When C20H15NO3 [P-1] is calculated with HSE06 hybrid DFT, the theoretical band gap is 2.7 eV. When the W-Mn-Fe-Ga compound WMnFeGa [F-43m] is calculated with r2SCAN meta-GGA, the theoretical band gap is 0.0 eV. We ran HSE06 hybrid DFT on LaCrN2H [P4/mmm] and found that its theoretical band gap is 0.0 eV. We ran HSE06 hybrid DFT on samarium bismuth titanium oxide (Sm2Bi2Ti3O12) [I4/mmm] (remark: 4f levels left out) and found that its theoretical band gap is 3.7 eV. We ran HSE06 hybrid DFT on K2SnAs2O6 [P-3m1] and found that its theoretical band gap is 4.2 eV. When C5H7N3S [P21/c] is calculated with HSE06 hybrid DFT, the theoretical band gap is 4.9 eV. We ran r2SCAN+U on ZnCr2GeO6 [R3] and found that its theoretical band gap is 2.8 eV. When La2Pd4GaP3 [P-4m2] is calculated with HSE06 hybrid DFT, the theoretical band gap is 0.0 eV. When SbPoCl [P3m1] is calculated with HSE06 hybrid DFT, the theoretical band gap is 0.9 eV. When lithium protactinium sulfide (Li5PaS5) [C2/m] is calculated with HSE06 hybrid DFT, the theoretical band gap is 3.0 eV. We ran HSE06 hybrid DFT on K8As2Te [Immm] and found that its theoretical band gap is 1.1 eV. When lithium cerium neptunium sulfide (Li3Ce3NpS8) [R-3m] is calculated with HSE06 hybrid DFT, the theoretical band gap is 2.6 eV. When gold gallium sulfide (AuGa4S7) [Pmn21] is calculated with HSE06 hybrid DFT, the theoretical band gap is 0.6 eV. When MgNiMoO(PO4)2 [Pnma] is calculated with HSE06 hybrid DFT, the theoretical band gap is 2.1 eV. We ran r2SCAN+U+rVV10 on thallium silver manganese iodide (TlAgMnI4) [I-4] and found that its theoretical band gap is 3.0 eV. When strontium cerium sulfide (SrCe3S6) [P21/m] is calculated with HSE06 hybrid DFT, the theoretical band gap is 0.1 eV. We ran HSE06 hybrid DFT on scandium tungsten fluoride (ScWF6) [R-3] and found that its theoretical band gap is 3.8 eV. We ran HSE06 hybrid DFT on NiGeAsO6 [P-31c] and found that its theoretical band gap is 0.0 eV. We ran r2SCAN meta-GGA on indium zirconium sulfide (InZr4S8) [F-43m] and found that its theoretical band gap is 0.0 eV. When lanthanum cobalt arsenide (LaCoAs2) [Cmmm] is calculated with HSE06 hybrid DFT, the theoretical band gap is 0.0 eV. When strontium silver arsenide (SrAg4As2) [P42/mnm] is calculated with r2SCAN meta-GGA, the theoretical band gap is 0.0 eV. We ran HSE06 hybrid DFT on Ba4AsSe3 [Pm-3m] and found that its theoretical band gap is 0.0 eV. We ran HSE06 hybrid DFT on Cm2SeS [R-3m] and found that its theoretical band gap is 0.0 eV. When InCmBr6 [C2] is calculated with HSE06 hybrid DFT, the theoretical band gap is 3.6 eV.